{"compound": "RuSi", "space_group": "Pm-3m", "system": "(100) surface, outer planes as cut: Ru/Si/Ru/Si at depths of 0.0/1.5/2.9/4.4 Å", "method": "optB88-vdW//rev-vdW-DF2", "remark": "not checked against measurements", "surface energy (at mid-range chemical potentials) [J/m2]": 2.85}
{"compound": "substrate-free ultrathin film of anatase-type TiO2 (parent space group I41/amd, (110) orientation, 12 cation layers)", "system": "bare surfaces", "method": "HSE06 on r²SCAN+rVV10 geometries", "remark": "not checked against measurements", "surface energy (mean of both faces) [J/m2]": 1.23, "magnitude of the difference between its faces' vacuum levels [eV]": 0.01}
{"compound": "NiSi2(0 2 1) slab", "system": "fluorite structure, unreconstructed, terrace ending in a whole Si-Ni-Si layer, vicinal to (111), third lowest-energy edge termination in PBEsol at midway chemical potentials, whose least coordinated atom is Si with 4 neighbours, stoichiometric", "method": "DFT-PBEsol", "remark": "not checked against measurements", "surface energy [J/m2]": 1.70}
{"compound": "a free-standing (10-10) film of 12 cation layers cut from α (corundum, R-3c) Al2O3", "system": "indexed on a 4.8 × 4.8 × 13.0 Å cell, with 3 HF taken up on each face per 62 Å² cell", "method": "r²SCAN on r²SCAN+rVV10 geometries", "remark": "not checked against measurements", "surface energy (mean of both faces, relative to the crystal and free HF at 0 K) [J/m2]": 0.44, "energy relative to the bulk α (corundum, R-3c) phase and free HF at 0 K [meV per cation]": 70.3, "energy change from the bare film (per HF taken up, negative if favorable) [eV]": -2.512}